Calculated properties

Task: estimate the r2SCAN+U result for Co₂O₅P (C2/c, #15).
Answer: mass density 4.39 g/cm^3 and E_hull (compound itself excluded from the hull) 14 meV atom⁻¹